Simulation summary

compound; symmetry; case; theory; remark; result
hexagonal Bi2NiNb6; P-62m, No. 189; -; HSE; -; density of states within about 0.2 eV of the Fermi level 0.560 states/eV per atom
monoclinic ZrIrTe4; P2/m, No. 10; -; r2SCAN+rVV10; -; mean distance from the Zr site to its 6 nearest neighbours 2.868 Å
trigonal InCu2AgPd2; P3m1, No. 156; -; SevenNet-0 (machine-learned potential); -; "elastic constant C11 150.9 GPa; elastic constant C12 110.4 GPa; elastic constant C13 83.10 GPa; elastic constant C33 180.4 GPa; elastic constant C44 -0.30 GPa"
monoclinic ReV2S6; Cm, No. 8; [010] axis strained uniaxially by +0.75%; r2SCAN+D3(BJ); -; volume 16.9 Å³/atom
monoclinic TeAsBr; C2/m, No. 12; fixed TeAsI cell; HSE06+D3; -; "mean distance to the nearest neighbour 2.715 Å; mean distance from the Br site to its 2 nearest neighbours 2.871 Å"
rhombohedral Ni3CoV3Si5; R3m, No. 160; -; MACE-MPA-0 (machine-learned potential); -; formation energy -0.26 eV/atom
rhombohedral YMg2SbO6; R3, No. 146; shear strain of +3.6% between the [0001] and [1-100] directions; r²SCAN; doubtful; hole mass (harmonic mean over directions) 3.716 m_e
YScNb3C4; Cm; +2.4% biaxial strain in the (001) plane, other dimensions held; HSE; -; calculated band gap 0.00 eV
orthorhombic perovskite potassium niobate; -; shear strain of +4.5% between the [001] and [100] directions; GGA-PBEsol; doubtful: the cells may differ in a second way, such as a distortion that only some of them made, so their differences needn't come from the stated change; electron effective mass 0.54 m_e
monoclinic Ta3Hf2Cr3C8; P2/m, No. 10; -; HSE12s; -; magnetic moment 0.49 μB/atom
monoclinic C2H3N (acetonitrile); P21/c, No. 14; -; HSE06+D3(BJ); -; calculated band gap 8.51 eV
tetragonal CuF2 (copper(II) fluoride); I4/mmm, No. 139; -; r²SCAN; not the ground state; calculated band gap 0.00 eV
monoclinic AmI2 (americium(II) iodide); P21/c, No. 14; -; HSE; -; largest spin moment on one atom 6.917 μB
tetragonal WTiNa2N4; I-4, No. 82; -; HSE; -; calculated band gap 3.55 eV
trigonal Cu3LaAs2; P-3m1, No. 164; -; r²SCAN; -; "density 7.629 g/cm³; mean distance to the nearest neighbour 2.596 Å; lattice constant a 4.157 Å; lattice constant c 6.970 Å; mean distance from the As site to its 10 nearest neighbours 2.787 Å"
cubic AlFe2Hf; Fm-3m, No. 225; [110] axis strained uniaxially by -2%; r²SCAN; -; magnetic moment 0.24 μB/atom
KNiGaF6; P312; spins up-up-down; DFT-LDA; -; "largest spin moment on one atom 1.623 μB; energy relative to the parallel start -0.761 meV per Ni atom"
orthorhombic PtNb2Hf3; Cmmm, No. 65; -; r²SCAN; -; formation energy -0.36 eV/atom
tetragonal Pd12WMg3; P4/mmm, No. 123; -; EAM (force field); -; lowest optical phonon at the zone centre (negative if imaginary) 40.25 cm⁻¹
triclinic RbCsP2O5; P1, No. 1; -; r²SCAN; doubtful; electron effective mass 3.34 m_e
tetragonal BiKSe2; P4/mbm, No. 127; -; GGA-PBEsol; without LO-TO splitting; highest zone-center phonon 156 cm-1
trigonal Ta2Hf3SbN6; P3m1, No. 156; -; DFT-LDA; -; density of states within about 0.4 eV of the Fermi level 0.198 states/eV per atom
tetragonal GaCd2LiS4; I-4, No. 82; +3% isotropic strain within the (001) plane; GGA-PBEsol; -; volume 22.5 Å³/atom
NbPtSTe3; P3m1; -; PBEsol+DMFT; -; "largest lasting moment of a d shell in the paramagnet 0.421 μB; largest instantaneous moment of a d shell 1.780 μB; mass enhancement of the quasiparticles 1.236"